compound; symmetry; case; theory; result
La5Ni2As; P212121; -; r²SCAN; atomic volume 27.4 Å3/atom
Ti₃N₂; R-3c; -; r²SCAN; magnetic moment per atom 0.00 μB per atom
ZrMnFe; P3m1; -; r²SCAN; atomic volume 15.6 Å3/atom
TiV₄CrGa₂; R3m; double counting: fixed, bands: pbesol, kelvin: 600; PBEsol+DMFT at 600 K with a fixed double counting, paramagnetic; "paramagnetic DMFT band gap 0.0 eV; DMFT quasiparticle mass enhancement m*/mb 1.99; Sommerfeld coefficient γ per formula unit from DMFT 19.5 mJ/(mol K²); maximum persistent local magnetic moment along one axis in the paramagnetic state (DMFT) 1.79 μ_B; maximum instantaneous local moment along a single axis (DMFT) 2.75 μ_B"
alpha-platinum dioxide; P-3m1; -; r2SCAN+rVV10; atomic volume 11.3 Å3/atom
AuGeNbO₅; Pbca; -; r²SCAN; enthalpy of formation -1.87 eV per atom
Ga₅Si; P2/m; -; r²SCAN; enthalpy of formation 0.04 eV per atom
YAl₃Te₆; P2/m; no spin; r2SCAN+rVV10; atomic volume 33.1 Å3/atom